With MS2, we obtain for Ni<sub>3</sub>O<sub>4</sub> (Cmmm, orthorhombic) (+3% biaxial strain parallel to (001)) a DOS within ~0.2 eV of E<sub>F</sub> of 0.772 states/eV per atom.
With rev-vdW-DF2, we obtain for Mo<sub>2</sub>WTaSe<sub>8</sub> (Imm2, orthorhombic) an enthalpy of formation of -0.67 eV per atom.
Calculations on Au<sub>3</sub>Pt<sub>2</sub> (R-3m, rhombohedral) (external pressure of 4 GPa) with r2SCAN yield a ΔV/V of -1.890 %.
Calculations on SnCd<sub>2</sub>S<sub>2</sub>Te (I4/mmm, tetragonal) with rMS-RPBEl yield a theoretical energy gap of 0.00 eV.
With HSE06, we obtain for MoAs<sub>2</sub> (Cmc2<sub>1</sub>, orthorhombic) (external pressure of 12 GPa) a DOS within ~0.2 eV of E<sub>F</sub> of 0.085 states/eV per atom.
With PET-OMat-S (machine-learned potential), we obtain for NiZr<sub>2</sub>Si<sub>2</sub> (Immm, orthorhombic) an isotropic shear modulus μ (Hill approximation) of 98.66 GPa, an isotropic Young's modulus in the Voigt–Reuss–Hill (VRH) scheme of 239.4 GPa, a polycrystalline Poisson's ratio ν (Hill average) of 0.213, a polycrystalline longitudinal elastic wave velocity v<sub>l</sub> of 6.649 km s⁻¹, a transverse acoustic velocity v<sub>T</sub> in polycrystalline form of 4.014 km s⁻¹ and an elastic Debye temperature θ<sub>D</sub> of 523.0 K.
Calculations on CdSiN2 (R-3m) (on the lattice of CdCN2) with r2SCAN yield a theoretical energy gap of 0.00 eV.
With r2SCAN, we obtain for NiCo<sub>3</sub> (I4/mmm, tetragonal) (+2% uniaxial strain parallel to [110]) an a of 3.549 angstrom, a c of 13.67 angstrom, a ρ of 9.087 g/cm3, a mean nearest-neighbour distance of 2.461 angstrom, a smallest first-neighbour distance of nickel of 2.458 angstrom and a maximum distance from Ni to its first-shell neighbors of 2.529 angstrom.
Calculations on CdSr2MnO5 (Immm) with r2SCAN (remark: not the ground state) yield a magnetic moment per atom of 0.33 μ_B/atom.
With r2SCAN, we obtain for Ta<sub>4</sub>AuC<sub>2</sub>Bi (P-6m2, hexagonal) a ρ of 15.25 g/cm3, a mean nearest-neighbour distance of 2.383 angstrom, an a of 3.301 angstrom, a c of 13.31 angstrom and a Bi-site bond length averaged over the 6 nearest neighbours of 2.982 angstrom.
Calculations on VBaI<sub>4</sub> (P2/m, monoclinic) with rev-vdW-DF2 yield a magnetic moment per atom of 0.50 μ_B/atom.
Calculations on ScSb<sub>3</sub>S<sub>2</sub>Se<sub>2</sub>Te<sub>2</sub> (Cm, monoclinic) with r2SCAN+D3(BJ) yield an enthalpy of formation of -0.67 eV per atom.